Simulation summary

- monoclinic Cr1 Cu1 O2 (C2/m, no. 12): mBJ (remark: doubtful: the k-points may have missed a band edge, or a crossing of bands) mean electron mass 1.82 m_e